Simulation summary

| formula | symmetry | case | method | cell volume per atom [Å³ per atom] |
|---|---|---|---|---|
| hexagonal strontium lead phosphide SrPbP | P-6m2 | at 4 GPa | GGA-PBE | 27.3 |
| rhombohedral BiSbTe3 | R3m | (0001) biaxial strain, ε = -0.75% | CHGNet 0.3.0+D3(BJ) (machine-learned potential) | 32.4 |
| Sn4Si4C5Ge3 | Pm | - | GGA-PBEsol | 16.8 |
| monoclinic mercury zinc telluride HgZn5Te6 | Cm | - | LDA | 28.3 |
| TiCo6Ge6 | P6/mmm | - | GGA-PBE | 13.0 |
| rhombohedral cadmium zinc telluride CdZnTe2 | R3m | (0001) biaxial strain, ε = -1.5% | LDA | 29.3 |
| HfZr3O8 | R-3m | at 5 GPa | GGA-PBE | 10.9 |
| tetragonal barium titanium niobium oxide Ba2TiNbO6 | P4/mmm | - | GGA-PBE | 13.6 |
| W2Co2CS | Pmn21 | - | SevenNet-0 (machine-learned potential) | 11.7 |
| orthorhombic indium gallium telluride InGaTe2 | I222 | (001) biaxial strain, ε = -1.5% | PET-MAD-S 1.6 (machine-learned potential) | 30.4 |
| monoclinic indium aluminum oxide InAl3O6 | Cm | (001) biaxial strain, ε = -0.5% | PBE+D3(BJ) | 10.6 |
| hexagonal cobalt nickel germanide Co4NiGe | P-6m2 | - | PET-OMat-S (machine-learned potential) | 11.4 |